crystal; case; theory; remark; solution energy (taking up rock-salt MgO and giving off β-Ga2O3) [eV per Mg]; doping-induced shift of the dopant-side vacuum level relative to the far-side vacuum level [eV]
a free-standing (100) film of 6 cation layers cut from β (C2/m) Ga2O3; indexed on a 12.2 × 3.0 × 5.8 Å cell, 2×1 cell, bare, doped with 2 Mg for Ga and 1 O vacancy per 35 Å² cell, dopants in the outermost cation layer; r2SCAN+rVV10; not checked against measurements; 0.696; -0.24